Calculated properties

Formula	Symmetry	Method	Result
cesium tantalate	P4/nmm	r2SCAN	min. optical phonon freq. -84 cm-1
NiSiSe	Pca21	r2SCAN+rVV10	min. optical phonon freq. 131 cm-1; maximum phonon frequency ω_max at Γ (with NAC) 417 cm-1